Tantalum in an interstitial position in β-molybdenum disilicide was studied in HSE06 (remark: the guest may have taken a host atom's site), where its shortest Ta–Mo bond length, q = +1 equals 2.45 angstrom and its shortest Ta–Mo bond length, q = -1 equals 2.53 angstrom.